At the DD-RSH-CAM level, boron on the tellurium site in Bi₃SbTe₆ in R-3m (ordered compound, not a random alloy, Wyckoff site 3a, 6 × Bi at d_avg = 3.26 Å) shows a shortest B–Te bond length, q = +5 of 2.28 Å, a boron displacement from the lattice site in the +5 charge state of 5.04 Å, a shortest B–Te bond length, q = +1 of 2.30 Å, a boron displacement from the lattice site in the +1 charge state of 5.11 Å, a shortest B–Bi bond length, q = -3 of 2.70 Å and a boron displacement from the lattice site in the -3 charge state of 0.00 Å.